DFT results

Crystal; Space group; System; Theory; Remark; Result
InCuY; P-62m; at the r2SCAN equilibrium geometry; PBEsol + Boltzmann transport with a constant mean free path; "the same calculation in r2SCAN missed its lab check; so anisotropic that a polycrystal's value can lie far from the mean"; "initial slope dρ_H/dB of the ordinary Hall resistivity for B ∥ a at 295 K (negative if electron-like) 1.73 ×10⁻¹⁰ m³/C; R_H (ordinary, B → 0, B ∥ c, T = 295 K, negative if electron-like) 15.2 ×10⁻¹⁰ m³/C; direction-averaged ordinary low-field Hall coefficient R_H at 295 K (negative for electrons) 6.24 ×10⁻¹⁰ m³/C"
Cu2SrAs2; I4/mmm; at the r2SCAN equilibrium geometry; r2SCAN+SOC + Boltzmann transport with a constant mean free path; the same calculation in r2SCAN missed its lab check; "initial slope dρ_H/dB of the ordinary Hall resistivity for B ∥ a at 295 K (negative if electron-like) 5.43 ×10⁻¹⁰ m³/C; R_H (ordinary, B → 0, B ∥ c, T = 295 K, negative if electron-like) 0.293 ×10⁻¹⁰ m³/C; direction-averaged ordinary low-field Hall coefficient R_H at 295 K (negative for electrons) 3.72 ×10⁻¹⁰ m³/C"
C11b PdTi2; -; at the r2SCAN equilibrium geometry; r2SCAN+SOC + Boltzmann transport with a constant relaxation time; the same calculation in r2SCAN missed its lab check on Hall coefficients for a constant mean free path; "initial slope dρ_H/dB of the ordinary Hall resistivity for B ∥ a at 295 K (negative if electron-like) 0.699 ×10⁻¹⁰ m³/C; R_H (ordinary, B → 0, B ∥ c, T = 295 K, negative if electron-like) -0.702 ×10⁻¹⁰ m³/C; direction-averaged ordinary low-field Hall coefficient R_H at 295 K (negative for electrons) 0.232 ×10⁻¹⁰ m³/C"
IrYGe; Pnma; r2SCAN-optimized geometry with lattice parameters b < a < c; LAK + Boltzmann transport with a constant mean free path; "the same calculation in r2SCAN missed its lab check; the mean Hall coefficient's sign depends on the scattering that is assumed"; "initial slope dρ_H/dB of the ordinary Hall resistivity for B ∥ a at 295 K (negative if electron-like) 5.20 ×10⁻¹⁰ m³/C; 295 K ordinary Hall coeff. (low field, B along b, − for electrons, + for holes) 1.95 ×10⁻¹⁰ m³/C; R_H (ordinary, B → 0, B ∥ c, T = 295 K, negative if electron-like) -9.92 ×10⁻¹⁰ m³/C; direction-averaged ordinary low-field Hall coefficient R_H at 295 K (negative for electrons) -0.925 ×10⁻¹⁰ m³/C"
Cu6TlS4; I4/mmm; at the r2SCAN equilibrium geometry; PBEsol + Boltzmann transport with a constant mean free path; "the same calculation in r2SCAN missed its lab check; so anisotropic that a polycrystal's value can lie far from the mean"; "initial slope dρ_H/dB of the ordinary Hall resistivity for B ∥ a at 295 K (negative if electron-like) 5.70 ×10⁻¹⁰ m³/C; R_H (ordinary, B → 0, B ∥ c, T = 295 K, negative if electron-like) 10.1 ×10⁻¹⁰ m³/C; direction-averaged ordinary low-field Hall coefficient R_H at 295 K (negative for electrons) 7.17 ×10⁻¹⁰ m³/C"
TlSc3B; Pm-3m; at the r2SCAN equilibrium geometry; HSE06 + Boltzmann transport with a constant relaxation time; the same calculation in r2SCAN missed its lab check on Hall coefficients for a constant mean free path; weak-field ordinary Hall coefficient at 295 K 8.85 ×10⁻¹⁰ m³/C
rock-salt YSb; Fm-3m; -; PBEsol + Boltzmann transport with electron-phonon scattering; "the same calculation in r2SCAN missed its lab check on Hall coefficients for a constant mean free path; without dispersion, so weakly bound layers or chains may lie too far apart"; "weak-field ordinary Hall coefficient at 295 K 6.01 ×10⁻¹⁰ m³/C; phonon-limited Hall mobility μ_H at 295 K 33 cm²/(V s)"
CuZr2; C2/m; relaxed using the r2SCAN functional, b the shortest axis and a the longest; r2SCAN+SOC + Boltzmann transport with a constant relaxation time; "the same calculation in r2SCAN missed its lab check on Hall coefficients for a constant mean free path; the mean Hall coefficient's sign depends on the scattering that is assumed"; direction-averaged ordinary low-field Hall coefficient R_H at 295 K (negative for electrons) -1.42 ×10⁻¹⁰ m³/C